Tricarbonyl(trimethylenemethane)ruthenium adsorbed on a full inhibitor layer of 1-hexene (bound by BuCHCH2 → C6H11* + ½ H2; 2.7 per nm²) on clean Cu(111) surface (1.48 nm² cell) was studied in rev-vdW-DF2//r²SCAN+rVV10 (remark: not checked against measurements), where its molecular adsorption energy (negative if bound) equals -0.63 eV.